Simulation summary

When the reaction CpH* → (Cp)* + H* on Ni/Si-terminated NiSi(111) is calculated with harmonic transition-state theory on r2SCAN+rVV10//rev-vdW-DF2 (remark: the same calculation in rev-vdW-DF2 missed its lab check on barriers), the log10 of the forward rate constant in s⁻¹ (200 °C) is 4.9, the log10 of the forward rate constant in s⁻¹ (300 °C) is 6.4, the log10 of the forward rate constant in s⁻¹ (400 °C) is 7.5, the log10 of the backward rate constant in s⁻¹ (300 °C, per site at unit coverages) is 1.2 and the log10 of the reaction probability per collision from the gas (300 °C) is 0.0. When gaseous Au(CO) (name: carbonylgold) is calculated with ωB97M-V//ωB97X-D3(BJ) (remark: not checked against measurements; unsure, as CCSD(T) disagrees), the anion vertical detachment energy is 1.89 eV.